rev-vdW-DF2//r2SCAN+rVV10 predicts that HNMe2 adsorbed on amorphous SiO2 with 4.1 OH per nm² (molecular adsorption, coverage 0.69 nm⁻²) (remark: the same calculation in r2SCAN+rVV10 missed its lab check; one small patch, and a learned potential made the glass; the surface is metastable, as it has a lower form; at best metastable, as a reacted form is lower in r2SCAN+rVV10) has an E$_{ads}$ (negative for stable adsorption) of -0.96 eV.
PBE0-D3(BJ) on r2SCAN+rVV10 geometries gives the reaction Si-O + H2O → Si-OH + H-O of one molecule with one Si-O bond in amorphous CaMgSi2O6 (at one 1.59 Å bond picked as typical, with the attacked Si bonded to 4 O, and the leaving O to 1 Si and 2 Ca at angles of 129° and 130° to the bond) (remark: barely checked against measurements; a learned potential made the glass; other bonds change too; probably about 0.2 eV too low, to judge by coupled cluster on molecules; the search is unsure in glasses with a metal; the highest of 2 saddles; the attacked bond doesn't fully break; a higher saddle may lie on the way) a saddle-point energy (isolated molecule + pristine glass taken as zero) of 0.96 eV.
harmonic transition-state theory on r2SCAN+rVV10//rev-vdW-DF2 predicts that the reaction RuCp2* → Ru(cyclo[CCHCHCHCH])(Cp)* + H* on Ru(0001) precovered with 5.0 O per nm² (A = 1.59 nm²) (remark: the same calculation in rev-vdW-DF2 missed its lab check on clean surfaces' barriers; any barrier to entering the layer is left out; may be too fast, as any rise to the separated fragments isn't counted) has a log10 of the reactive sticking coefficient at 300 °C, neglecting site blocking by the layer of 0.0.
HSE06 at r2SCAN's lattice gives a vacancy–H defect pair (V$_{\mathrm{O}}$–H$_{\mathrm{i}}$) in baddeleyite-type HfO$_{2}$ (charge -1, at a 4-fold site of O, C1 symmetry, local vibrational mode: the 2nd highest of 3) a vibrational frequency in the harmonic approximation of 1155 cm-1.
rev-vdW-DF2 predicts that a single In-for-Ni substitution 4.2 Å under the mixed Al–Ni termination of NiAl(110) has a vertical position of In above the clean surface's outermost atoms of -4.05 Å, an off-centre displacement of the indium atom of 0.11 Å, a nearest-neighbor In–Al distance of 2.64 Å, a nearest-neighbor In–Ni distance of 2.79 Å, a Bader charge on In of -0.87 e and a largest atomic displacement in the host lattice of 0.30 Å.
PBEsol ΔSCF on r2SCAN+rVV10 geometries gives a surface Rh atom (bonded to 9 Rh, and to N and Si of the adsorbate; 0.1 Å above the adsorbate-free surface's top heavy atom) beside reacted SiH(NMe2)3 (split into C6H18N3Si (on Rh) and H (on Rh)) on clean Rh(111) (at a coverage of 1.01/nm²) (remark: its lab check passed, but had no case like this; other products may be lower) a Rh 3d5/2 core-level binding energy relative to E$_{F}$ (calibrated against one experimental peak) of 307.18 eV and a XPS chemical shift of Rh 3d5/2 from the substrate component of -0.04 eV.
HISS + transition-state theory with a kT/h prefactor gives defect-free O site near the all-amorphous interface of Al$_{2}$O$_{3}$ on InGaZn$_{4}$O$_{7}$ (6.7 Å into the amorphous InGaZn4O7 from interface 2, total charge +1, reaction: O-H → H on another O, sought towards the channel's middle) (remark: one path at one site in one model; the products have a lower arrangement; not checked against measurements) a log10 of the ZPE-corrected reverse rate constant in s⁻¹ at 125 °C of 7.9 and a log10 of the ZPE-corrected reverse rate constant in s⁻¹ at 400 °C of 10.2.
ωB97M-V//ωB97X-D3(BJ) gives gaseous Se(CF3)2 (name: bis(trifluoromethyl)selenium) a vertical ionization potential of 10.48 eV.
PBE0-D3(BJ)//ωB97X-D3(BJ) predicts that the reaction SiH$_{2}$ClBr(g) + e⁻ → SiH$_{2}$Br⁻(g) + Cl(g) (remark: not checked against measurements) has a thermochemical reaction threshold ΔE(0 K) of 2.66 eV.
r2SCAN+rVV10 predicts that MoOCl$_{4}$/anatase-TiO$_{2}$(101), clean surface (molecular adsorption, coverage 0.86 nm⁻²) (remark: not checked against measurements; partly dissociated, with a bond stretched by over 18%; at best metastable, as a reacted form is lower in r2SCAN+rVV10) has an E$_{ads}$ (negative for stable adsorption) of -1.63 eV.
PBE0-D3(BJ)/SMD//B3LYP-D4 gives Ge-Si bond breaking by NH$_{3}$(aq) in SiGe modeled as a GeH$_{2}$(SiH$_{3}$)-SiH$_{3}$ cluster (microsolvated by 3 additional H2O, c(etchant) = 1 mol/L, direct path without an adduct) (remark: this method missed its lab check) a ΔG$_{RC}$ relative to isolated reactants (T = 25 °C) of 26.3 kJ/mol, a Gibbs free energy of the intermediate (bond cleaved, new group on the central atom) relative to the separated reactants at 25 °C of 159.5 kJ/mol, a G$_{rel}$ of the 2nd TS (2 H transfers, T = 25 °C, zero at isolated reactants) of 168.6 kJ/mol and a G(product complex) − G(separated reactants) at 25 °C of 55.1 kJ/mol.
ωB97X-D3(BJ) gives gaseous MoO2Br2⁻ (doublet, anion of: dibromodioxomolybdenum) a Hirshfeld partial charge on molybdenum of 0.61 e, a Hirshfeld charge per O atom of -0.45 e, a Hirshfeld charge per Br atom of -0.36 e, a Hirshfeld N$_{α}$ − N$_{β}$ for the Mo atom of 0.78, a Hirshfeld spin population on each O atom of 0.03 and a Hirshfeld spin population on each Br atom of 0.08.